First-principles data

CHGNet 0.3.0 (machine-learned potential) gives the (0001) surface plane of hexagonal Ir1 Mn3 (P63/mmc) (slab thickness = 8.0 Å) a surface energy of 1.31 J/m^2. DFT-PBE gives the (001) surface plane of monoclinic Ge1 Ni2 Si1 (P21/m) (slab thickness = 17.0 Å) (remark: doubtful: it includes the strain energy of another functional's geometry) a surface energy of 1.43 J/m^2. PET-OMAD-S (machine-learned potential) predicts that the (110) surface plane of δ-TiH2 (slab thickness = 6.2 Å) has a surface energy of 1.77 J/m^2. PET-OMAD-S (machine-learned potential) predicts that the (001) surface plane of alpha-LaC2 (slab thickness = 16.3 Å) has a surface energy of 0.76 J/m^2.